Simulation summary

hybrid DFT (HSE06) predicts that Cs2ZnMnF6 in Fm-3m has a calculated band gap of 5.26 eV.
r2SCAN+U gives BaFe2(P2O7)F2 in Pmmn a mean electron mass of 15.00 m_e.
r2SCAN shifted to the HSE06 gap predicts that BaInF5 in C2/c has a refractive index at long wavelengths of 1.42, an electronic permittivity of 2.03, a refractive index at 589 nm of 1.43, a birefringence at long wavelengths of 0.009, a birefringence at 589 nm of 0.010 and a Abbe number of 80.
hybrid DFT (HSE06) gives AuSn2P in R3m a calculated band gap with spin-orbit coupling of 0.00 eV.